Computed values

[r²SCAN] post-perovskite MgSiO3 (110), 7.7-Å-thick slab: ionization energy = 6.24 eV
[DFT-LDA] ordered GaSe0.25S0.75 (space group No. 12), In at the Ga position (In_{Ga}) (site 4 of 4), site fraction 1/24 (remark: doubtful: it includes the strain energy of another functional's geometry): substitution energy = 0.30 eV
[GGA-PBEsol] MgMnF4 (space group C2/c), (110) surface, 9.2 Å film: ionization energy = 5.27 eV
[HSE] InGa3V4O16 (space group No. 5): energy of mixing from InVO4 and GaVO4 in the P2/c structure = 12.54 meV/atom